Calculated properties

Q: What does r2SCAN+rVV10 give for the band of the Si-O stretch of OH bonded to Si (mixed with the motion of the slab's own bonds; 2 modes per cell) at the reacting site before the step O-HfBr3* + H → O-HfBr2* + HBr (earlier: HfBr4 binds at O-H and loses Br as HBr) on (101) surface of α-cristobalite SiO₂ with 4.9 Q³ silanols/nm² (A_cell = 1.6 nm²) (remark: such values missed their lab check in r2SCAN+rVV10)?
A: The intensity-weighted mean harmonic frequency is 952 cm⁻¹ and the harmonic wavenumber ν̃ of the deuterated analogue (D instead of H) is 931 cm⁻¹.